Simulation summary

Compound  Space group  Case  expt.  Functional  Result
rhombohedral MgZnHf2O6  R3  -  -  MACE-MPA-0 (machine-learned potential)  lowest Γ-point phonon frequency excluding acoustic modes (imaginary reported as negative) 109.6 1/cm
rhombohedral Cd2SeTe  R3m  (0001) in-plane biaxial strain of -1%  -  PET-MAD-S 1.6+D3(BJ) (machine-learned potential)  lowest Γ-point phonon frequency excluding acoustic modes (imaginary reported as negative) 31.59 1/cm
tetragonal Ba2BiNbO6  P4/mmm  -  -  SevenNet-0 (machine-learned potential)  lowest Γ-point phonon frequency excluding acoustic modes (imaginary reported as negative) -211.1 1/cm
cubic Sc3LaB  Pm-3m  -  -  MACE-MPA-0 (machine-learned potential)  lowest Γ-point phonon frequency excluding acoustic modes (imaginary reported as negative) -64.12 1/cm
monoclinic SiGeP2O  P2_1  -  -  SevenNet-l3i5 (machine-learned potential)  lowest Γ-point phonon frequency excluding acoustic modes (imaginary reported as negative) 80.13 1/cm
In2Ga5As7  Cm  Cm order with 48% unlike pairs  -  PET-MAD-S 1.6 (machine-learned potential)  lowest Γ-point phonon frequency excluding acoustic modes (imaginary reported as negative) 49.67 1/cm
rhombohedral InGa2Al2Sb5  R3m  -  -  PET-OMat-S (machine-learned potential)  lowest Γ-point phonon frequency excluding acoustic modes (imaginary reported as negative) 28.74 1/cm
rhombohedral Ag2ClI  R-3m  -  -  PET-OMat-S (machine-learned potential)  lowest Γ-point phonon frequency excluding acoustic modes (imaginary reported as negative) -25.08 1/cm
CuPt-ordered In2PAs  R3m  +2% biaxial strain in the (0001) plane, other dimensions held  -  MACE-MPA-0 (machine-learned potential)  lowest Γ-point phonon frequency excluding acoustic modes (imaginary reported as negative) 54.09 1/cm
LaYCo6Sn4  P6/mmm  -  -  PET-OMat-S (machine-learned potential)  lowest Γ-point phonon frequency excluding acoustic modes (imaginary reported as negative) -57.83 1/cm
hexagonal gallium(II) sulfide  P6_3mc  -  GaS (hexagonal, P63/mmc): electronic permittivity 6.7 (in the basal plane)  PBE+D3(BJ)  lowest Γ-point phonon frequency excluding acoustic modes (imaginary reported as negative) 15.52 1/cm; average ε_∞ 6.538
Al2AsSb  R3m  -  -  PBEsol+D3(BJ)  lowest Γ-point phonon frequency excluding acoustic modes (imaginary reported as negative) 53.08 1/cm
MoP  P-6m2  -  -  PET-OMat-S (machine-learned potential)  lowest Γ-point phonon frequency excluding acoustic modes (imaginary reported as negative) 371.0 1/cm
tetragonal RuCuAl2  P4/mmm  -  -  r2SCAN  lowest Γ-point phonon frequency excluding acoustic modes (imaginary reported as negative) 133.8 1/cm
wurtzite aluminum phosphide  P6_3mc  (0001) in-plane biaxial strain of +1%  -  PBE  lowest Γ-point phonon frequency excluding acoustic modes (imaginary reported as negative) 105.1 1/cm
cubic Pb2ZrTaO6  Fm-3m  -  -  MACE-MPA-0 (machine-learned potential)  lowest Γ-point phonon frequency excluding acoustic modes (imaginary reported as negative) -111.5 1/cm